Calculated properties

formula	space group	case	functional	remark	result	expt.
Al1 Cu3 In2 O6	C2/m, #12	-	MACE-MPA-0 (machine-learned potential)	-	volume 13 Å^3/atom	-
LiCuH2	I-42d	(110) surface, 4.5 Å film	PBE	-	CBM depth below vacuum 2.5 eV	-
YSc2N3	Cmcm	C substituting for N (next to 4 Sc and 2 Y), 8.33% C	PBE	doubtful	net spin magnetic moment per cell 0.185 Bohr magnetons; largest on-site spin moment 0.073 Bohr magnetons	-
gamma-lithium boron nitride	-	substitutional C on the N site (C<sub>N</sub>), 1 out of 8	RPBE	doubtful	net spin magnetic moment per cell 1 Bohr magnetons	-
Hf1 Se6 Ti1 Zr1	R3, #146	-	PBE+D3(BJ)	doubtful	density of electronic states g(E) within roughly 0.2 eV on either side of the Fermi level 0.154 states/eV per atom	-
Fe3Ga	-	(111) film, about 8 Å thick, with Pt for the outermost Fe	r²SCAN+rVV10	-	net magnetization 1.1 Bohr magnetons per atom	-
Pb4SnSe4Te	Cm	neutral Te interstitial, 30-atom cell, from the pure elements	PBEsol	-	formation energy 2.3 eV	-
rutile germania	P4<sub>2</sub>/mnm, #136	(001)-oriented surface, slab thickness = 5.8 Å	HSE06@PBE	-	CBM depth below vacuum 5.3 eV	-
hexagonal tungsten mononitride	P-6m2, #187	(11-20)-oriented surface, slab thickness = 10.0 Å	r²SCAN+rVV10	-	work function 4.6 eV	WN (phase not stated): work function 5 eV (capacitor top electrode material)
Ge1 Hf1 O8 Ti1 Zr1	P2, #3	-	PBE	-	mean Zr–neighbor distance (6 nearest neighbors) 2.087 Å; mean Ge–neighbor distance (6 nearest neighbors) 1.944 Å	-
Ta2NbN3	P3	-	r²SCAN	-	lattice parameter a 5.208 Å; lattice parameter c 5.818 Å	-
Mo1 Se2 Te2 W1	Pmn2<sub>1</sub>, #31	sheet, 1 monolayer	PBE+D3(BJ)	doubtful	ionization potential (IP) 4.6 eV	-
Cd1 Mg3	P6<sub>3</sub>/mmc, #194	-	PW91	-	density of electronic states g(E) within roughly 0.2 eV on either side of the Fermi level 0.317 states/eV per atom	-
Ge3Si3N8	R3	C substituting for N (next to 3 Si), 1 in 16	AM05	doubtful	calculated width of the largest electronic gap close to E<sub>F</sub> 1.512 eV	-
MoWS2Se2	P3m1	neutral Mo vacancy (next to 3 S and 3 Se), 36-atom cell	r²SCAN+D3(BJ)	-	calculated E<sub>gap</sub> (HOMO-LUMO) 0.000 eV	-
Al5 Mo1	R-3c, #167	neutral Mo-on-Al antisite defect (Mo<sub>Al</sub>) (next to 10 Al and 2 Mo), 48-atom supercell, Al-rich conditions	PBE	-	formation energy 2.2 eV	-